Calculated properties

Q: What does DFT-r2SCAN give for interstitial Ar (Ar_i) in Al7BN8 (space group Cm, no. 8) (alloy with an ordered atomic arrangement) (remark: this charge state isn't settled)?
A: The distance from the Ar atom to its nearest neighbour, Al (charge +4) is 2.37 Å.